DFT results

GaAs(110), with one OH on each top Ga and one H on each top As, etch step *Ga + *OH + HF(g) → *Ga-F + H2O(g) (HF turning OH into H2O), 1.35 nm² cell by r2SCAN+rVV10 (remark: the surface is metastable, as it has a lower form) -> new Ga–F bond length in the product 1.79 Å